DFT results

According to HSE06 ΔSCF on r2SCAN+rVV10 geometries, a surface Hf atom (bonded to 4 O, and to C of the adsorbate; 0.8 Å below the adsorbate-free surface's top heavy atom) beside reacted AlEt3 (split into C4H10Al (on Hf and O) and C2H5 (on Hf)) on clean m-HfO2(001) (adsorbed at a surface density of 0.95 × 10¹⁴ per cm²) (remark: its lab check passed, but had no case like this; the surface is metastable, as it has a lower form; other products may be lower; less sure for a transition metal in a compound) has a Hf 4f7/2 chemical shift referenced to the substrate's own Hf 4f7/2 line of -0.35 eV.